Simulation summary

surface reaction HCN_ads → CN_ads + H_ads on C54-type TiSi2(131) terminated by both Si and Ti atoms (axis convention a < b < c) by harmonic transition-state theory on rev-vdW-DF2 (remark: this method missed its lab check on barriers) → common logarithm of the rate constant of the back reaction in s⁻¹ per site, at 300 °C and unit coverages 8.4, log10 of the reactive sticking coefficient at 300 °C 0.0